Simulation summary

## Y2Co5Sb2 (P4/mmm)
DFT (LDA) results
c13: 119.4 GPa
c33: 188.0 GPa
c44: 35.40 GPa
largest local spin magnetic moment μ_spin: 1.273 μ_B
E_MAE (easy axis > 0): -0.019 meV per atom
uniaxial magnetocrystalline anisotropy constant Ku (positive for easy axis): -0.187 MJ/m³

## rhombohedral ScZn₃AlO₆ (R3m)
DFT (r2SCAN) results
hole conductivity effective mass (directional harmonic mean): 1.190 m_0

## tetragonal Cu₆PNbS₈ (P-4m2)
DFT (PBEsol) results
effective mass of electrons: 1.80 m_0

## tetragonal Sc₅RhAg₄ (P4/mmm), on the lattice of Sc5RhZn4
DFT (r2SCAN) results
density of states N(E) averaged over approximately EF ± 0.2 eV: 0.686 states/eV per atom